{"compound": "gas-phase reaction Lu(NEtMe)3 → LuH(NEtMe)2 + MeN=CHMe", "method": "transition-state theory on ωB97M-V//PBE0-D3(BJ)", "remark": "not checked against measurements; the saddle lies below the separated products", "decadic logarithm of k∞ in s⁻¹ at a temperature of 200 °C": 1.2, "decadic logarithm of k∞ in s⁻¹ at a temperature of 300 °C": 4.6, "decadic logarithm of k∞ in s⁻¹ at a temperature of 400 °C": 7.0}
{"compound": "HCN* decomposition to CH* + N* on the N termination of ε-TaN(10-11)", "method": "optB88-vdW//rev-vdW-DF2", "remark": "the same calculation in rev-vdW-DF2 missed its lab check; the barrier may be too low, as DFT didn't follow the whole path", "activation energy from the adsorbed reactant [eV]": 2.00, "Ea,app (from the gas-phase reactant) [eV]": -1.25}
{"compound": "monoclinic ZrO2", "system": "C(O)–H(i) pair, charge state -1, 4-fold coordinated O site, C1 symmetry", "method": "HSE06 at r2SCAN's lattice", "remark": "the structure may be metastable in r2SCAN", "C-H bond distance at the defect site [Å]": 1.102}
{"compound": "monoclinic ordered Sc0.125Al0.875N", "space_group": "Cm", "system": "point defect Mo(Al), chemically ordered alloy, 2a site, 4 N neighbors, mean bond length 1.91 Å", "method": "r2SCAN with HSE06 band edges", "remark": "less sure for a partly filled d or f shell; a charge may not be stable; the host's gap may be too narrow", "ε(-1/-2) − Ev [eV]": 5.21, "Ec − ε(-1/-2) [eV]": 0.13}
{"compound": "amorphous Ga-Zn oxide (Ga:Zn = 2:1)", "system": "O vacancy holding one H (charge 0; as H on metal; the missing O was bonded to 2 Ga and 1 Zn; nearest metals Ga at 1.8 Å, Ga at 2.1 Å, Zn at 2.4 Å, Ga at 3.6 Å and Ga at 3.6 Å)", "method": "LAK on r2SCAN geometries", "remark": "not checked against measurements; a learned potential made the glass; it may ionize in a larger cell; this form is never the stable one in HSE06", "RMS field spread σB of the whole In, Ga and H EPR hyperfine pattern about its center of gravity [mT]": 156.1, "residual In, Ga and H hyperfine-induced ESR width without the dominant nucleus (SD of the full spectrum about its centre) [mT]": 12.0, "participation ratio P of the spin distribution (~170-atom cell, whole cell = 1)": 0.024}
{"compound": "wurtzite GaN", "system": "point defect F(N), spin state with total moment 1 μB for defect charge +1 and 0 μB for defect charge 0", "method": "DD-r2SCAN", "remark": "one charge is never the lowest (negative U); such values missed their lab check", "relaxation energy in charge state +1, from the equilibrium geometry of charge state 0 [eV]": 1.30, "Huang-Rhys parameter for charge state +1, from the relaxed geometry of charge state 0": 64, "effective vibrational quantum ħΩ at charge +1 along the generalized coordinate Q between charge states +1 and 0 [meV]": 18, "relaxation energy in charge state 0, from the equilibrium geometry of charge state +1 [eV]": 0.98, "Huang-Rhys parameter for charge state 0, from the relaxed geometry of charge state +1": 37, "effective vibrational quantum ħΩ at charge 0 along the generalized coordinate Q between charge states +1 and 0 [meV]": 24}
{"compound": "an isolated pair of neutral Ni and La atoms", "system": "lowest electronic state found, relative to the separate atoms", "method": "scalar-relativistic r2SCAN", "remark": "not checked against measurements", "interatomic potential energy U(r) at r = 0.7 Å [eV]": 699.7, "interatomic potential energy U(r) at r = 0.8 Å [eV]": 409.0, "interatomic potential energy U(r) at r = 0.9 Å [eV]": 237.9}
{"compound": "a-InGaZnO4 model prepared by cooling at 3 K/ps", "system": "Zn atom (neighbours O at 1.95, 1.97 and 2.03 Å; H at 1.61 Å; nearest metal Zn at 2.80 Å; 1.61 Å from the defect) at interstitial H (charge -1; as H on metal; nearest metals Zn at 1.6 Å, Zn at 1.9 Å, In at 2.5 Å, Zn at 2.7 Å and In at 2.8 Å)", "method": "HSE06 ΔSCF on r2SCAN geometries", "remark": "not checked against measurements; a learned potential made the glass; usually not the lowest form at this charge; includes a lasting rearrangement of the glass; without the cell's charged background, about 0.2 eV higher per unit of positive charge", "XPS chemical shift ΔEb of the Zn 2p level relative to its mean in the defect-free film [eV]": -0.12}